Formula & Space group & Functional & Formation energy per atom [eV per atom] & expt. \\
\hline
NaY2CuTe4 & R3m & r2SCAN+rVV10 & -1.30 & - \\
hexagonal Rb2OsO3 & #176 & r²SCAN & -1.43 & - \\
brookite TiO2 & Pbca & r2SCANh & -3.36 & formation enthalpy -941.8 kJ/mol (brookite, 298 K) \\
tetragonal BaMgSn & #129 & r²SCAN & -0.70 & - \\
hexagonal Sr2RhSi3 & #191 & r²SCAN & -0.65 & - \\
trigonal AgBiCd2Se4 & #156 & r²SCAN & -0.48 & - \\
tetragonal RbAlF4 & #88 & GGA-PBE & -3.32 & - \\
orthorhombic Tl2Cu2SnSe4 & #21 & HSE & -0.34 & - \\
Ba2YOsO6 & Fm-3m & r²SCAN & -2.78 & - \\
LuSiH4Cl3 & R-3 & PBE0 & -1.09 & - \\
triclinic Mn6Ge11O28 & #2 & r2SCAN+U+rVV10 & -1.95 & - \\
Heusler Fe2MnSi & - & r²SCAN & -0.18 & - \\
trigonal PtGa2Te4 & #164 & r²SCAN & -0.42 & - \\
trigonal Li2HfAs2 & #164 & r²SCAN & -0.99 & - \\
monoclinic Na2MnH2O & #9 & r²SCAN & -0.83 & - \\
orthorhombic Sr2OI2 & #72 & r2SCAN+rVV10 & -2.43 & - \\